At the PBEsol level, Li_{i}⁰ in Al7Te10 in R32 (34-atom cell, Te-rich) shows a formation energy E_f of -0.7 eV.

According to PBE, N_{O} (site 2 of 4) in ordered Ba0.5Sr0.5TiO3 in Amm2 (16.7% N) (remark: doubtful) has a maximum local spin moment of 0.254 μB.

According to PBE, P substituting for Si (site 1 of 3) in open-framework Si (Si24) in Cmcm (1 in 36) has a unit-cell edge length a of 3.894 Å, a b-axis lattice constant of 10.65 Å, a unit-cell edge length c of 12.66 Å, a ⟨d⟩ from the doped site to its 4 NNs of 2.355 Å and a lattice volume change on a per-atom basis of -0.471 %.

Experiment gives BN (phase not stated) a formation enthalpy of -254.4 kJ/mol (298 K). At the SCAN level, BN in P-6m2 (remark: doubtful: it includes the strain energy of another functional's geometry) shows a formation energy from the elements of -1.4 eV per atom.